When Ir(CH₂CCH₂) on the (111) surface of iridium is calculated with rev-vdW-DF2, the shortest Ir(adsorbate)–Ir(surface) bond length is 2.44 Å, the closest C(ads)–Ir(surf) contact is 2.06 Å, the longest iridium-carbon bond length in the adsorbate is 2.18 Å, the r(C–H) within the adsorbate is 1.10 Å and the longest carbon-carbon bond length in the adsorbate is 1.50 Å.